Calculated properties

Sr<sub>5</sub>Zn<sub>6</sub> (No. 12), magnesium substituting for zinc (site 3 of 3), 1-in-18 replacement
functional: GGA-PBEsol
substitution energy: 0.5 eV

Bi4As2S3 (P-3m1), Se substituting for S (3-fold site), 1 in 12
functional: LDA
remark: doubtful: it includes the strain energy of another functional's geometry
substitution energy: 0.1 eV

NaScPb<sub>2</sub>O<sub>6</sub> (No. 146), bismuth substituting for lead (site 1 of 2), 1-in-6 replacement
functional: SCAN
remark: doubtful: it includes the strain energy of another functional's geometry
substitution energy: 0.1 eV

Zr<sub>3</sub>AlC<sub>2</sub> MAX phase (No. 194), hafnium substituting for zirconium (3-fold site), 1-in-24 replacement
functional: r2SCAN-L
remark: doubtful: it includes the strain energy of another functional's geometry
substitution energy: -0.1 eV

HfSn<sub>2</sub>SiO<sub>8</sub> (No. 119), germanium substituting for silicon, 1-in-4 replacement
functional: WC
remark: doubtful: it includes the strain energy of another functional's geometry
substitution energy: 3.3 eV

LaZnNiGe<sub>2</sub> (No. 119), magnesium substituting for zinc, 1-in-5 replacement
functional: HSE
substitution energy: 0.1 eV

La<sub>2</sub>Pd<sub>3</sub>ZnSn<sub>4</sub> (No. 21), antimony substituting for tin (site 1 of 3), 1-in-12 replacement
functional: r²SCAN
substitution energy: 0.0 eV

trigonal silver fulminate (AgNCO) (R-3), Cu substituting for Ag, 1 in 6
functional: GGA-PBEsol
substitution energy: -0.2 eV

TiN<sub>3</sub>Cl<sub>3</sub> (No. 2), sulfur substituting for chlorine (site 2 of 3), 1-in-12 replacement
functional: r2SCAN+rVV10
substitution energy: 2.6 eV

Sc<sub>6</sub>RuTe<sub>2</sub> (No. 157), phosphorus substituting for tellurium, 1-in-6 replacement
functional: optPBE-vdW
remark: doubtful: it includes the strain energy of another functional's geometry
substitution energy: -0.5 eV

GaAl<sub>2</sub>N<sub>3</sub> (No. 129), phosphorus substituting for nitrogen (next to 5 Al and 1 Ga), 1-in-24 replacement
functional: SOGGA
remark: doubtful: it includes the strain energy of another functional's geometry
substitution energy: 5.4 eV

BaZrO<sub>3</sub> (No. 140), platinum substituting for zirconium, 1-in-8 replacement
functional: HSE
remark: doubtful
substitution energy: 9.1 eV

Ag3PSe4 (Pmn21), Ge substituting for P, 1 in 4
functional: MACE-MPA-0 (machine-learned potential)
substitution energy: -0.6 eV

K<sub>2</sub>PbO<sub>3</sub> (No. 36), bismuth substituting for lead, 1-in-6 replacement
functional: HSE
substitution energy: 0.1 eV

CdZnO2 (P2), Y substituting for Zn (site 2 of 2), 1 in 6
functional: GGA-PBEsol
substitution energy: -4.3 eV

Zn<sub>6</sub>SeTe<sub>5</sub> (No. 8), mercury substituting for zinc (site 3 of 6), 1-in-18 replacement
functional: PET-MAD-S 1.6+D3(BJ) (machine-learned potential)
substitution energy: 1.0 eV

Y<sub>4</sub>ScSe<sub>4</sub> (No. 87), lanthanum substituting for yttrium, 1-in-16 replacement
functional: GGA-PBEsol
substitution energy: -0.1 eV

YRh2GaSi (P4/nmm), Hf substituting for Y, 1 in 8
functional: rev-vdW-DF2
remark: doubtful: it includes the strain energy of another functional's geometry
substitution energy: 0.8 eV

L12 Ni3Sn (Pm-3m), Ag substituting for Sn, 1 in 8
functional: SCAN
remark: doubtful: it includes the strain energy of another functional's geometry
substitution energy: 2.1 eV

2H-WS2 (P63/mmc), Zr substituting for W, 1 in 8
functional: MACE-MPA-0 (machine-learned potential)
remark: doubtful: it includes the strain energy of another functional's geometry
substitution energy: -0.5 eV

TaNbMo<sub>2</sub>C<sub>2</sub> (No. 156), scandium substituting for tantalum, 1-in-4 replacement
functional: MACE-MPA-0 (machine-learned potential)
substitution energy: 0.1 eV

ScAlO<sub>3</sub> perovskite (No. 62), hafnium substituting for aluminum, 1-in-8 replacement
functional: r²SCAN
substitution energy: 2.1 eV

monazite-type CaSeO<sub>4</sub> (No. 14), fluorine substituting for oxygen (site 4 of 4), 1-in-16 replacement
functional: r2SCAN+D3(BJ)
substitution energy: -0.5 eV

TlSe-type In<sub>0.5</sub>Ga<sub>0.5</sub>Te, copper substituting for gallium, 1-in-8 replacement
functional: r²SCAN
substitution energy: 1.4 eV

NbMo<sub>7</sub> (No. 166), scandium substituting for niobium, 1-in-4 replacement
functional: r2SCAN+SOC
remark: doubtful: it includes the strain energy of another functional's geometry
substitution energy: 0.4 eV

In<sub>7</sub>As<sub>2</sub>Sb<sub>5</sub> (No. 12), tin substituting for arsenic, 1-in-6 replacement
functional: PET-OMAD-S (machine-learned potential)
remark: doubtful
substitution energy: 0.4 eV

wolframite-type ScNbO<sub>4</sub>, lanthanum substituting for scandium, 1-in-4 replacement
functional: r2SCAN+D3(BJ)
substitution energy: 0.6 eV

Na<sub>2</sub>SnF<sub>6</sub> (No. 162), magnesium substituting for sodium, 1-in-6 replacement
functional: SevenNet-0 (machine-learned potential)
substitution energy: -0.7 eV

BaAgAuS<sub>2</sub> (No. 12), cadmium substituting for gold, 1-in-6 replacement
functional: PET-OMat-S (machine-learned potential)
substitution energy: 0.1 eV

ScSbO<sub>4</sub> (No. 15), selenium substituting for oxygen (next to 2 Sb and 1 Sc), 1-in-16 replacement
functional: GGA-PBEsol
substitution energy: 4.6 eV

Ga<sub>2</sub>AlBP<sub>4</sub> (No. 156), silicon substituting for phosphorus (next to 1 Al and 3 Ga), 1-in-16 replacement
functional: MACE-MPA-0 (machine-learned potential)
substitution energy: 1.6 eV

Zn2SiO4-V (Imma), Pb substituting for Zn (site 3 of 3), 1 in 8
functional: SevenNet-0 (machine-learned potential)
substitution energy: 2.4 eV